crystal, system, functional, remark, result
bare Cu(111), "reaction HfCl4 → HfCl3* + Cl* at a full inhibitor layer of butylamine (bound by BuNH2 → C4H10N* + ½ H2; 6.1 per nm²), 1.48 nm² cell, gas at 10 Pa", transition-state theory on r2SCAN+rVV10, "not checked against measurements; a product has no bond to the surface, and might desorb; an inhibitor lifts off the surface, over an unknown barrier; from a constrained structure, not a true saddle; includes a rearrangement of the surface; the inhibitors move aside, over an unknown barrier; the product can fall back, so it assumes a further step that takes 1 s; with estimated vibrations", "log10 of the net rate per site in s⁻¹ at 150 °C, for this reaction in the absence of competing ones -2.0; log10 of the net rate per site in s⁻¹ at 250 °C, for this reaction in the absence of competing ones -2.8; log10 of the net rate per site in s⁻¹ at 350 °C, for this reaction in the absence of competing ones -4.2"
bare Mo(110), "reaction MoO2Cl2 → MoOCl2* + O* at a full inhibitor layer of thiophene (bound by thiophene → C4H4S*; 2.6 per nm²), 1.54 nm² cell, gas at 10 Pa", transition-state theory on r2SCAN+rVV10, "not checked against measurements; the product can fall back, so it assumes a further step that takes 1 s; with estimated vibrations", "log10 of the net rate per site in s⁻¹ at 250 °C, for this reaction in the absence of competing ones -7.3; log10 of the net rate per site in s⁻¹ at 400 °C, for this reaction in the absence of competing ones -5.7; log10 of the net rate per site in s⁻¹ at 550 °C, for this reaction in the absence of competing ones -5.4"
clean Ru(0001), "reaction Ru(EtCp)2 → C14H17Ru* + H* (by C-H scission; Ru(EtCp)2 = bis(ethylcyclopentadienyl)ruthenium) at a full inhibitor layer of methanethiol (bound by MeSH → CH3S* + ½ H2; 6.3 per nm²), 1.57 nm² cell, gas at 10 Pa", transition-state theory on r2SCAN+rVV10, "not checked against measurements; a spectator ligand has slipped on or left its metal; assumes that the H is carried off; the inhibitors move aside, over an unknown barrier; with estimated vibrations", "log10 of the net rate per site in s⁻¹ at 150 °C, for this reaction in the absence of competing ones -30.8; log10 of the net rate per site in s⁻¹ at 250 °C, for this reaction in the absence of competing ones -25.2; log10 of the net rate per site in s⁻¹ at 350 °C, for this reaction in the absence of competing ones -21.4"
"dried a-SiO2 with strained, exposed Si sites and 1.4 free OH/nm²", "reaction RuO4 → RuO4* (with its Ru=O added across a bond of the surface's Si, which opens), 1.45 nm² cell, gas at 10 Pa", transition-state theory on optB88-vdW//r2SCAN+rVV10, "r2SCAN+rVV10 missed its lab check on sticking probabilities; no saddle was found; one patch of a glass that a learned potential made; the product can fall back, so it assumes a further step that takes 1 s; the slab has a lower form", "log10 of the net rate per site in s⁻¹ at 150 °C, for this reaction in the absence of competing ones -2.9; log10 of the net rate per site in s⁻¹ at 250 °C, for this reaction in the absence of competing ones -4.9; log10 of the net rate per site in s⁻¹ at 350 °C, for this reaction in the absence of competing ones -6.2; log10 of the net rate per site in s⁻¹ at 450 °C, for this reaction in the absence of competing ones -7.1"
OH-terminated amorphous HfO2 (6.7 OH nm⁻²), "reaction O-H* + SiMe3(NEt2) → O-SiMe3* + HNEt2 (SiMe3(NEt2) = (diethylamino)trimethylsilane), 1.19 nm² cell, gas at 10 Pa", transition-state theory on optB88-vdW//r2SCAN+rVV10, r2SCAN+rVV10 missed its lab check on sticking probabilities; one patch of a glass that a learned potential made; the saddle covers only part of the step, "log10 of the net rate per site in s⁻¹ at 150 °C, for this reaction in the absence of competing ones -0.9; log10 of the net rate per site in s⁻¹ at 250 °C, for this reaction in the absence of competing ones -1.6; log10 of the net rate per site in s⁻¹ at 350 °C, for this reaction in the absence of competing ones -2.0; log10 of the net rate per site in s⁻¹ at 450 °C, for this reaction in the absence of competing ones -2.2"
a-Si3N4 with an areal density of 4.3 per nm² for NH2 and 4.3 per nm² for NH, "reaction N-H* + Ru(tmm)(CO)3 → N-Ru(CO)3(tmm·H)* (Ru(tmm)(CO)3 = tricarbonyl(trimethylenemethane)ruthenium) at a full inhibitor layer of hexafluoroacetylacetone (enol) (bound by Hhfac + NH2* → C5HO2F6* + NH3; 1.7 per nm²), less one molecule per cell,, 1.16 nm² cell, gas at 10 Pa", transition-state theory on optB88-vdW//r2SCAN+rVV10, "not checked against measurements; its edge-sharing tetrahedra may be unusually reactive; one patch of a glass that a learned potential made; the product can fall back, so it assumes a further step that takes 1 s; the slab has a lower form; with estimated vibrations", "log10 of the net rate per site in s⁻¹ at 150 °C, for this reaction in the absence of competing ones -6.5; log10 of the net rate per site in s⁻¹ at 250 °C, for this reaction in the absence of competing ones -7.9; log10 of the net rate per site in s⁻¹ at 350 °C, for this reaction in the absence of competing ones -8.8"
amorphous Al2O3 with 7.2 OH per nm², "reaction O-H* + MoOCl4 → O-MoOCl3* + HCl at a full inhibitor layer of butylphosphonic acid (bound by BuPO3H2 + OH* → PC4H10O3* + H2O; 5.4 per nm²), 1.11 nm² cell, gas at 10 Pa", transition-state theory on optB88-vdW//r2SCAN+rVV10, "not checked against measurements; from a constrained structure, not a true saddle; one patch of a glass that a learned potential made; the final products' energy is unknown; the reference layer relaxed to a lower form; the slab has a lower form; with estimated vibrations", "log10 of the net rate per site in s⁻¹ at 250 °C, for this reaction in the absence of competing ones -82.4; log10 of the net rate per site in s⁻¹ at 400 °C, for this reaction in the absence of competing ones -64.2; log10 of the net rate per site in s⁻¹ at 550 °C, for this reaction in the absence of competing ones -52.5"
clean C54-TiSi2(001), "reaction [C4H7O]* + Ru(tmm)(CO)3 → [C4H7O]Ru(tmm)(CO)2* + CO (Ru(tmm)(CO)3 = tricarbonyl(trimethylenemethane)ruthenium) at a full inhibitor layer of butanal (bound by butanal → C4H7O* + H*; 3.8 per nm²), less one molecule per cell,, 1.57 nm² cell, gas at 10 Pa", transition-state theory on optB88-vdW//r2SCAN+rVV10, not checked against measurements; a spectator ligand has slipped on or left its metal; the slab has a lower form; with estimated vibrations, "log10 of the net rate per site in s⁻¹ at 150 °C, for this reaction in the absence of competing ones -12.8; log10 of the net rate per site in s⁻¹ at 250 °C, for this reaction in the absence of competing ones -10.6; log10 of the net rate per site in s⁻¹ at 350 °C, for this reaction in the absence of competing ones -9.1"
bare TiN(100) surface, "reaction [C6H6N]* + Ru(C6H6)(chd) → [C6H6N]Ru(C6H6)* + chd (Ru(C6H6)(chd) = (benzene)(1,3-cyclohexadiene)ruthenium) at a full inhibitor layer of aniline (bound by aniline → C6H6N* + ½ H2; 4.5 per nm²), 1.78 nm² cell, gas at 10 Pa", transition-state theory on r2SCAN+rVV10, "not checked against measurements; from a constrained structure, not a true saddle; the final products' energy is unknown; with estimated vibrations", "log10 of the net rate per site in s⁻¹ at 150 °C, for this reaction in the absence of competing ones -60.6; log10 of the net rate per site in s⁻¹ at 250 °C, for this reaction in the absence of competing ones -49.2; log10 of the net rate per site in s⁻¹ at 350 °C, for this reaction in the absence of competing ones -41.5"
clean Co(0001), "reaction MoCl5 → MoCl4* + Cl* at a full inhibitor layer of acetic acid (bound by AcOH → C2H3O2* + ½ H2; 6.8 per nm²), 1.47 nm² cell, gas at 10 Pa", transition-state theory on rev-vdW-DF2//r2SCAN+rVV10, "not checked against measurements; a product has no bond to the surface, and might desorb; each molecule is taken to wait as the bound ion; from a constrained structure, not a true saddle; the adsorbed precursor is ionized, so this holds only at about one per cell; the inhibitors move aside, over an unknown barrier; the product can fall back, so it assumes a further step that takes 1 s; with estimated vibrations", "log10 of the net rate per site in s⁻¹ at 250 °C, for this reaction in the absence of competing ones -10.3; log10 of the net rate per site in s⁻¹ at 400 °C, for this reaction in the absence of competing ones -11.2; log10 of the net rate per site in s⁻¹ at 550 °C, for this reaction in the absence of competing ones -11.7"
"hydroxylated m-ZrO2(-111), bridging OH coverage 4.5 nm⁻²", "reaction O-H* + Ru(EtCp)(NC4H4) → O-Ru(NC4H4)* + EtCpH (Ru(EtCp)(NC4H4) = (ethylcyclopentadienyl)(pyrrolyl)ruthenium), 1.33 nm² cell, gas at 10 Pa", transition-state theory on optB88-vdW//r2SCAN+rVV10, r2SCAN+rVV10 missed its lab check on sticking probabilities; a higher saddle may lie on the way; an upper limit; with estimated vibrations, "log10 of the net rate per site in s⁻¹ at 150 °C, for this reaction in the absence of competing ones -12.9; log10 of the net rate per site in s⁻¹ at 250 °C, for this reaction in the absence of competing ones -7.2; log10 of the net rate per site in s⁻¹ at 350 °C, for this reaction in the absence of competing ones -5.0; log10 of the net rate per site in s⁻¹ at 450 °C, for this reaction in the absence of competing ones -4.0"
clean W(110), "reaction [C5H4N]* + HfCp(NMe2)3 → NMe2* + [C5H4N]Hf(C5H5)(NMe2)2* (HfCp(NMe2)3 = (cyclopentadienyl)tris(dimethylamido)hafnium) at a full inhibitor layer of pyridine (bound by pyridine → C5H4N* + ½ H2; 4.7 per nm²), less one molecule per cell,, 1.48 nm² cell, gas at 10 Pa", transition-state theory on optB88-vdW//r2SCAN+rVV10, "not checked against measurements; a structure isn't fully relaxed; from a constrained structure, not a true saddle; the final products' energy is unknown; with estimated vibrations", "log10 of the net rate per site in s⁻¹ at 150 °C, for this reaction in the absence of competing ones -31.9; log10 of the net rate per site in s⁻¹ at 250 °C, for this reaction in the absence of competing ones -27.2; log10 of the net rate per site in s⁻¹ at 350 °C, for this reaction in the absence of competing ones -23.9"